Within r2SCAN+SOC, the monoclinic CdRb2SbH (010) surface in P2_1/m (4.7 Å film) (remark: doubtful: it includes the strain energy of another functional's geometry) is found to have a surface energy of 0.31 J/m2.
monoclinic SrGe2I3Br3 in Cm was studied in HSE06 hybrid DFT (remark: doubtful: it includes the strain energy of another functional's geometry), where its energy of mixing from SrGe2Br6 and SrGe2I6 in the C2/m structure equals 4.177 meV/atom.
Within r2SCAN meta-GGA, the As_Sb defect (site 1 of 2) in tetragonal BiSc8Sb5 in I-4 (1 in 10) is found to have a substitution energy of -0.62 eV.
Within LAK, orthorhombic Ni2KTe2 in Fmmm is found to have a density of states within about 0.4 eV of the Fermi level of 0.971 states/eV per atom.
the tetragonal Ag2BaGe2 (100) surface in I4/mmm (4.6 Å film) was studied in r2SCAN meta-GGA, where its density of states within about 0.2 eV of the Fermi level equals 0.668 states/eV per atom.
orthorhombic NiVZr in Amm2 was studied in GGA-PBEsol, where its density of states within about 0.4 eV of the Fermi level equals 1.188 states/eV per atom.
The Te_Mg defect in LiNbO3-type TiMgO3 (1 in 8) was studied in LDA+U, where its net spin moment of the cell equals 2 μB and its largest spin moment on one atom equals 0.559 μB.
Within r2SCAN meta-GGA, the Ag_Ni defect (site 3 of 5) in rhombohedral Ni5Pt3 in R3m (20% Ag) is found to have a density of states within about 0.4 eV of the Fermi level of 0.797 states/eV per atom, a spin polarisation near the Fermi level of -55.49 %, a net spin moment of the cell of 4.15 μB and a largest spin moment on one atom of 1.065 μB.
Within r2SCAN meta-GGA, the (110) surface of VIr2Zn in P4/mmm (7.9 Å film) is found to have a mean distance to the nearest neighbour of 2.542 Å, a distance between the film's outermost nuclei of 6.435 Å and a shortest distance between two atoms of 2.448 Å.
Within GGA-PBEsol, the monoclinic Sn4Au2Pd (010) surface in C2/m (6.3 Å film) is found to have a density of states within about 0.2 eV of the Fermi level of 0.473 states/eV per atom.
Within r2SCAN meta-GGA, the Ti_Mo^0 defect in orthorhombic MoTi4Si3 in Cmmm (32-atom cell) is found to have a mean outward shift of the defect site's first shell of neighbours of 0.002 Å and a largest shift of a host atom of 0.023 Å.
The V_Ge^0 defect in rhombohedral CuGePSe in R3m (28-atom cell) was studied in HSEsol, where its density of states within about 0.4 eV of the Fermi level equals 0.317 states/eV per atom.